According to DFT-r2SCAN, substitutional arsenic on the silicon site (AsSi) in 4H-carborundum (2a site, CN = 4 (C), d$_{avg}$ = 1.88 Å) has a net atomic charge of As from Bader analysis, defect charge state +1 of 1.41 e.
At the r²SCAN+rVV10 level, HfCl4 adsorbed on amorphous HfO2 with 6.7 F per nm² (coverage 0.84 per nm², intact) (remark: one small patch, and a learned potential made the glass; the surface is metastable, as it has a lower form; a bond of the surface opens) shows a minimum Cl-Hf distance between adsorbate Cl and surface Hf of 2.67 angstrom, a minimum Hf-F distance between adsorbate Hf and surface F of 2.15 angstrom and a largest Δd(Hf-Cl) on adsorption of 0.246 angstrom.
At the HSE06-D3(BJ)//r²SCAN+rVV10 level, benzoic acid adsorbed on methylated amorphous SiO$_2$ with 2.8 Si-CH$_3$/nm² and 1.4 OH/nm² (model of SiOCH) (A = 1.45 nm² per cell) (remark: not checked against measurements; one patch of a glass that a learned potential made; the slab may have a lower form) shows a molecular adsorption energy (negative if bound) of -0.93 eV.
According to transition-state theory on HSE06-D3(BJ)//r²SCAN+rVV10, the reaction HfCpCl3 → Hf(C5H5)Cl2* + Cl* (HfCpCl3 = trichloro(cyclopentadienyl)hafnium) on amorphous Ta$_2$O$_5$ film surface with an areal OH density of 4.7/nm² (A = 1.27 nm², P = 10 Pa) (remark: r2SCAN+rVV10 missed its lab check on sticking probabilities; includes a surface proton's move; one patch of a glass that a learned potential made; the saddle may be that of another motion; the slab has a lower form) has a base-10 logarithm of the unimolecular rate constant from the adsorbed state in s⁻¹ at 250 °C of 3.8.
According to RPBE//rev-vdW-DF2, PtF$_4$ (platinum(IV) fluoride) (Fdd2) (remark: not checked against measurements; has imaginary modes) has an enthalpy of formation at 298 K from solid Pt and F$_2$ gas at 1 bar (harmonic approximation) of -1.127 eV atom⁻¹.
At the r²SCAN+rVV10 level, a 6-atom Au cluster on bare θ-TaN(0001), ending in Ta (unreacted with the surface) (remark: this method missed its lab check; a larger cell may hold a lower, longer shape; the program warned about an electronic state; the slab's magnetism may be an artefact) shows an energy of the heaped or upright form less the flat-lying form of 1.27 eV.
According to HISS, substitutional niobium on the silicon site (NbSi) in zincblende SiGe (ordered alloy, total magnetic moment 1 μB for q = 0 and 2 μB for q = -1) (remark: such values missed their lab check) has an E$_{rel}$ (q = 0, from the q = -1 geometry) of 0.03 eV, a S (q = 0, from the q = -1 geometry) of 1.6, a ħΩ (charge 0, 0/-1 configuration coordinate) of 21 meV, an E$_{rel}$ (q = -1, from the q = 0 geometry) of 0.03 eV, a S (q = -1, from the q = 0 geometry) of 1.6 and a ħΩ (charge -1, 0/-1 configuration coordinate) of 21 meV.
According to vdW-DF2, Si$_2$Cl$_6$ on an otherwise clean Co(0001) surface (non-dissociative adsorption, θ = 1.19 nm⁻²) (remark: the same calculation in r2SCAN+rVV10 missed its lab check; at best metastable, as a reacted form is lower in r2SCAN+rVV10) has an adsorbate binding energy E$_b$ (more negative = stronger binding) of -0.49 eV.
According to DFT-HSE06, a vacant nitrogen site complexed with substitutional titanium on the silicon site (VN–TiSi) in beta-trisilicon tetranitride (P6$_3$/m) (charge -3, spin 1, on the N site with 3 Si at a mean 1.74 Å, about Cs symmetry, nucleus: Si with 4 N at 1.65 to 1.76 Å, 3.31 Å from the atom with the most spin, mean of 2 alike) (remark: the ground state is unsure; the isotropic part lacks core polarization) has a ²⁹Si A-tensor principal component of least magnitude of -21.6 MHz, a ²⁹Si A-tensor principal component of second-largest magnitude of -22.1 MHz and a largest-magnitude principal value of the ²⁹Si hyperfine tensor of -24.9 MHz.
According to LAK on r²SCAN geometries, an In atom (bonded to 4 O and 1 H; to 5 O without the defect; 1.88 Å from the defect) at an O vacancy holding one H (charge +1; as H on metal; the missing O was bonded to 2 In and 1 Zn; nearest metals In at 2.1 Å, In at 2.1 Å, Zn at 2.3 Å, Ga at 2.9 Å and Zn at 3.1 Å) in amorphous InGaZnO4 (remark: such values missed their lab check, which had only other elements; a learned potential made the glass; the structure isn't a minimum in HSE06) has a quadrupole coupling constant C_Q of ¹¹⁵In of 279 MHz.
According to DFT-r2SCAN, wurtzite-type AlN with lanthanum substituted on 33.3% of the cation sites ((0001) film, ε$_{xx}$ = ε$_{yy}$ = -3%, single SQS cell (Al$_{32}$La$_{16}$N$_{48}$)) (remark: not checked against measurements) has a piezoelectrically stiffened longitudinal sound velocity along the c axis of 6.31 km/s.
At the DFT-HSE06 level, a-HfO$_2$/a-Al$_2$O$_3$ interface with a nearby oxygen vacancy (layer: amorphous HfO$_2$, distance from interface 2: 0.5 Å, bonded atoms: 1 Al + 3 Hf) (remark: one site in one model; a metastable level; this method missed its lab check; includes rebonding) shows a Franck–Condon (vertical) transition level from charge +1 to 0, above E$_v$ of a-HfO$_2$ of 5.01 eV, a structural relaxation energy after vertical charging, q = +1 to q = 0 of 1.64 eV, a Franck–Condon (vertical) transition level from charge 0 to +1, above E$_v$ of a-HfO$_2$ of 1.68 eV, a structural relaxation energy after vertical charging, q = 0 to q = +1 of 1.69 eV and a mass-weighted atomic displacement on charge capture or emission, ΔQ (+1/0) of 16.7 amu^½ Å.
According to r²SCAN+rVV10 with HSE06 band edges, tungsten at an interstitial site (W$_{i}$) in 3R-moly disulfide (R3m) (remark: a lower state may be missing; such peaks were too low in GaN) has a peak photon energy emitted if electron capture by the +2 charge state is radiative of 0.80 eV.
According to HSE06 + Boltzmann transport with a constant mean free path, MgCu2-type SrAl$_2$ (r2SCAN-relaxed structure) (remark: the same calculation in r2SCAN missed its lab check) has an apparent carrier density 1/(e·abs(⟨R$_H$⟩)) at 295 K of 1.58 ×10²² cm⁻³ and a μ$_H$(295 K) per nm of mean free path of 3.02 cm² V⁻¹ s⁻¹.
According to ωB97M-V/SMD//B3LYP-D4 with no outer waters, CrF$_2$(OH)$_2$(H$_2$O)$_2$⁻ (aq) (octahedrally coordinated, quartet spin state) has a net atomic charge of chromium from intrinsic atomic orbitals of 1.54 e, an average IAO charge per F ligand of -0.74 e, an average H2O ligand charge (IAO) of 0.12 e, an average IAO charge per hydroxide ligand of -0.65 e, a maximum hydrogen IAO charge of 0.429 e and an unpaired spin population on the Cr atom of 2.86.
At the ωB97M-V//ωB97X-D3(BJ) level, the gas-phase dissociative electron attachment e⁻ + SnH2(PMe3) → SnH2⁻ + PMe3 (remark: not checked against measurements) shows an E$_{th}$ (thermochemical, 0 K) of -0.02 eV.
At the ωB97M-V/SMD//B3LYP-D4 level, Si-O scission by F⁻ (aqueous, HSQ cluster model SiH(OH)$_2$-OSiH$_3$) (associative pathway, 3 additional explicit waters, etchant concentration 1 mol/L) (remark: this method missed its lab check) shows a gas-phase electronic energy component of the Gibbs free energy of activation at 25 °C of -107.4 kJ/mol, a continuum solvation contribution to ΔG‡ at 25 °C of 83.2 kJ/mol, a zero-point energy contribution to the Gibbs free energy of activation at 25 °C of 15.8 kJ/mol, a thermal contribution to the activation enthalpy (excluding zero-point energy) at 25 °C of -6.5 kJ/mol and a −TΔS contribution to ΔG‡ at 25 °C of 68.3 kJ/mol.
At the PBE0-D3(BJ)//ωB97X-D3(BJ) level, the gas-phase reaction HfI4 + cyclo[CH2SiH2CH2SiH2] → Hf(CH2SiH2CH2SiH2I)I3 (second reactant: a molecular model of a carbosilane ring of two Si; surface modeled: a low-k organosilicate) (remark: not checked against measurements; the new group bends back onto the metal, which a surface may not allow; the bond is only partly broken in the product) shows an enthalpy of reaction at 298 K of -20.3 kJ/mol.
According to r²SCAN+rVV10, a C atom (in C3H9Si; bonded to 3 H and Si; C-Si 1.88 Å) of the adsorbed product of the step SiMe3(NMe2) → SiMe3* + NMe2* on bare (111) slab of bixbyite-phase In$_2$O$_3$ (coverage = 0.56/nm2) (remark: the product may have lower forms) has a minimum C–H bond length of 1.09 angstrom, a d$_{max}$(C–H) of 1.10 angstrom and a height h above the top non-H atom of the adsorbate-free slab of 2.1 angstrom.
According to r²SCAN+rVV10, the reaction B-N + HF → B-F + H-N of one molecule with one B-N bond in amorphous SiBCN containing 8 atomic percent hydrogen (modeled as Si$_{28}$B$_{24}$N$_{54}$C$_8$H$_{10}$) (one representative site: d(B–N) = 1.46 Å, attacked B neighbors 3 N, leaving N neighbors 1 B + 2 Si, ∠B–N–X = 81°, 83° from this bond) (remark: not checked against measurements; the glass is a bond-switching model; this glass's gap and easiest reactions may be those of defects) has an initial-state energy (molecule next to the bond) referenced to the free gas and the bare glass of 0.73 eV.
At the scalar-relativistic MP2 level, the Mn–Xe pair (neutral atoms, isolated) (lowest state found, impact parameter b = 0, vs. E$_{cm}$) (remark: not checked against measurements) shows a classical turning point at 1 eV of 2.613 angstrom, a classical turning point at 3 eV of 2.180 angstrom, a classical turning point at 10 eV of 1.748 angstrom, a classical turning point at 30 eV of 1.437 angstrom, a classical turning point at 100 eV of 1.128 angstrom and a classical turning point at 300 eV of 0.873 angstrom.
At the scalar-relativistic r²SCAN level, the V–W pair (neutral atoms, isolated) (lowest-energy electronic solution found, vs. two non-interacting atoms) (remark: not checked against measurements) shows a potential energy of interaction with the atoms 0.7 Å apart of 650.1 eV, a potential energy of interaction with the atoms 0.8 Å apart of 365.6 eV and a potential energy of interaction with the atoms 0.9 Å apart of 209.0 eV.
According to r²SCAN+rVV10, the reaction Ga* + 3 F* + Hdmae(g) → Ga vacancy + GaF2(dmae)(g) + HF(g) (dmae = 2-dimethylaminoethoxide) at a top Ga atom (originally bonded to 3 F and 2 O) on fluorinated β-Ga2O3(010), with 11.6 F per nm² (1.37 nm² cell) (remark: this method missed its lab check on which materials etch; the surface is metastable, as it has a lower form) has a net reaction energy per atom removed of 3.87 eV.
At the scalar-relativistic Hartree-Fock level, an isolated pair of neutral K and Zr atoms (lowest electronic state found, relative to the separate atoms) (remark: not checked against measurements) shows a potential energy of interaction with the atoms 2 Å apart of 4.938 eV, a potential energy of interaction with the atoms 2.2 Å apart of 2.858 eV, a potential energy of interaction with the atoms 2.4 Å apart of 1.743 eV, a potential energy of interaction with the atoms 2.6 Å apart of 1.084 eV and a potential energy of interaction with the atoms 2.8 Å apart of 0.663 eV.
At the ωB97M-V/SMD//B3LYP-D4 with no outer waters level, aqueous [Si(C3H2O4)2(OH)(H2O)]⁻ (octahedral, singlet, ligand bound by 4 carboxyl O; ligand, in any protonation state: malonate) shows a net atomic charge of silicon from intrinsic atomic orbitals of 1.83 e, a mean intrinsic atomic orbital charge per malonate ligand of -1.26 e, an IAO partial charge of the OH ligand of -0.54 e, a net charge on the water ligand from IAO population analysis of 0.24 e and a maximum hydrogen IAO charge of 0.450 e.
According to B2GP-PLYP-D3(BJ)//ωB97X-D3(BJ), gaseous SbCl2(NHMe) (name: dichloro(methylamido)antimony) (remark: not checked against measurements; the ion is at best metastable) has an ionization energy (adiabatic) of 8.66 eV.
At the CCSD(T)//ωB97X-D3(BJ) level, the gas-phase dissociation SbOCl2 → SbOCl + Cl (remark: not checked against measurements) shows a BDE at 0 K of 1.55 eV.
According to DFT-r2SCAN, an O atom (bonded to 3 Ga; 2.84 Å from the defect) at an O vacancy holding two H (charge +2; as one H on metal and a hydroxyl; the missing O was bonded to 3 Ga; nearest metals Ga at 1.6 Å, Ga at 2.0 Å, Ga at 2.7 Å, Ga at 3.4 Å and Ga at 3.4 Å) in amorphous Ga-Zn-O with Ga:Zn = 2:1 (remark: not checked against measurements; a learned potential made the glass; includes a lasting rearrangement of the glass; without the cell's charged background, about 0.2 eV higher per unit of positive charge; with the core hole its sign may differ) has an initial-state oxygen 1s core-electron binding energy minus its mean value in the film without defects of -0.01 eV and an initial-state ΔBE(O 1s) vs. the same atom without the defect of 0.07 eV.
According to DFT-r2SCAN, substitutional carbon on the arsenic site complexed with substitutional carbon on the arsenic site (CAs–CAs) in CuAu-I ordered InGaAs$_2$ (P$\bar{4}$m2) (net charge +2 e, In/Ga ordering on alternate (001) planes, unlike the near-random real alloy) (remark: leaves out electrons in basins with no nucleus) has a net Bader charge of one arsenic atom located 5.4 Å from the centre of the defect of -0.69 e and a net Bader charge of one gallium atom located 5.7 Å from the centre of the defect of 0.61 e.
At the DFT-r2SCAN level, the fcc copper (111) junction with a 7-atomic-plane hcp ruthenium (0001) liner (layers given from bottom to top, coincidence supercell of 13:12:13 surface cells, strain ≤ 1.8%, close-packed directions rotated by 16° then 16° from one crystal to the next, both leads in the same orientation) (remark: an idealized interface) shows a net charge per unit area of the bottom Cu from Bader analysis of 0.2 e/nm², a net Bader charge per unit area of the Ru of -0.5 e/nm² and a Bader charge transfer per unit area, top Cu (positive when this Cu donates electrons) of 0.2 e/nm².
At the RPBE level, a coherent epitaxial V film on Cu(110) (remark: the same calculation in r2SCAN+rVV10 missed its lab check on wetting) shows a ΔE$_f$ (ML 1) per atom vs. unstrained bulk metal, negative for wetting of 1.13 eV, a per-atom energy of added monolayer 2 with the unstrained bulk metal as zero of -0.03 eV, an excess surface energy of the monolayer-covered substrate over the bare substrate, bulk-metal reference of 1.89 J m-2, an energy released per atom on forming the first monolayer from free gas-phase atoms (positive if exothermic) of 3.71 eV and an energy change per atom on swapping the first monolayer with the substrate's outermost layer of -0.48 eV.
According to HSE06 on r²SCAN geometries, an In atom (bonded to 6 O; 2.60 Å from the defect) at interstitial H (charge +1; as a hydroxyl; nearest metals In at 2.6 Å, In at 2.7 Å, In at 2.8 Å, Ga at 2.8 Å and In at 2.9 Å) in amorphous mixed oxide of indium, gallium and zinc in the atomic proportions 3:1:2 (remark: such values missed their lab check, which had only other elements; a learned potential made the glass) has a quadrupole coupling constant C_Q of ¹¹⁵In of -155 MHz.